First-principles data

An O atom (bonded to 3 Ga; 3.89 Å from the defect) at interstitial H (charge -1; as a hydroxyl; nearest metals Ga at 2.4 Å, Ga at 2.4 Å, Ga at 2.6 Å, Ga at 2.6 Å and Ga at 2.6 Å) in Ga2O3 (amorphous) was studied in r2SCAN meta-GGA (remark: such values missed their lab check; a learned potential made the glass; metals trap two of the electrons; includes a lasting rearrangement of the glass), where its quadrupole coupling C_Q of ¹⁷O equals 5.00 MHz and its field-gradient asymmetry η equals 0.34.
An O atom (bonded to 3 Ga; 3.21 Å from the defect) at interstitial H (charge -1; as H on metal; nearest metals Zn at 1.6 Å, Ga at 1.7 Å, Ga at 3.2 Å, Ga at 3.5 Å and Zn at 3.6 Å) in amorphous 2:3:1 indium-gallium-zinc oxide was studied in HSE06 on r2SCAN geometries (remark: such values missed their lab check; a learned potential made the glass; usually not the lowest form at this charge), where its quadrupole coupling C_Q of ¹⁷O equals 6.42 MHz.
Within r2SCAN meta-GGA, an O atom (bonded to 1 In and 3 Zn; to 2 In and 2 Zn without the defect; 3.30 Å from the defect) at an O vacancy with one H 2.5 Å away (charge -1; as H on metal; the missing O was bonded to 2 In, 1 Ga and 1 Zn; the metals nearest to the vacant site are In at 1.8 Å, In at 1.9 Å, In at 2.7 Å, In at 3.3 Å and Ga at 3.6 Å) in amorphous 5:1:3 indium-gallium-zinc oxide (remark: such values missed their lab check; a learned potential made the glass; it may ionize in a larger cell; metals trap two of the electrons, and in HSE06 such forms are almost never as stable as charge +1) is found to have a quadrupole coupling C_Q of ¹⁷O of -2.17 MHz and a field-gradient asymmetry η of 0.25.
Within r2SCAN with semicore states, an O atom (bonded to 2 Ga and 1 Zn at 1.83 to 1.92 Å) in amorphous Ga-Zn oxide (Ga:Zn = 1:1) (defect-free, quenched sample 7) (remark: such values missed their lab check; a learned potential made the glass; the sign means little, as η is near 1) is found to have a quadrupole coupling C_Q of ¹⁷O of 4.22 MHz.
An O atom (bonded to 2 In and 2 Zn; 3.78 Å from the defect) at interstitial H (charge +1; as a hydroxyl; nearest metals In at 2.6 Å, In at 2.6 Å, In at 2.7 Å, Zn at 2.8 Å and Zn at 2.9 Å) in amorphous In-Zn oxide (In:Zn = 2:1) was studied in LAK on r2SCAN geometries (remark: such values missed their lab check; a learned potential made the glass), where its quadrupole coupling C_Q of ¹⁷O equals 2.70 MHz.
An O atom (bonded to 3 In and 1 Zn; 3.00 Å from the defect) at an O vacancy (charge +2; the missing O was bonded to 2 In and 2 Zn; nearest metals Zn at 2.1 Å, In at 2.3 Å, Zn at 2.5 Å, In at 3.0 Å and In at 3.6 Å) in amorphous InZnO_x (In/Zn = 1/1) was studied in HSE06 on r2SCAN geometries (remark: such values missed their lab check; a learned potential made the glass; includes a lasting rearrangement of the glass; the sign means little, as η is near 1), where its quadrupole coupling C_Q of ¹⁷O equals 3.63 MHz.
Within HSE06 on r2SCAN geometries, an O atom (bonded to 2 In and 1 Ga; 2.62 Å from the defect) at an O vacancy holding one H (charge +1; as H on metal; the missing O was bonded to 1 In and 2 Ga; nearest metals Ga at 1.9 Å, In at 2.3 Å, Ga at 2.5 Å, Ga at 2.8 Å and Ga at 3.5 Å) in amorphous InGaO_x (In/Ga = 1/2) (remark: such values missed their lab check; a learned potential made the glass) is found to have a quadrupole coupling C_Q of ¹⁷O of 4.84 MHz.
An O atom (bonded to 3 In and 1 Zn; 2.69 Å from the defect) at interstitial H (charge +1; as a hydroxyl; nearest metals Ga at 2.3 Å, In at 2.5 Å, Zn at 2.5 Å, In at 2.8 Å and In at 3.4 Å) in InGaZnO4 (amorphous) was studied in LAK on r2SCAN geometries (remark: such values missed their lab check; a learned potential made the glass; includes a lasting rearrangement of the glass), where its quadrupole coupling C_Q of ¹⁷O equals 2.60 MHz.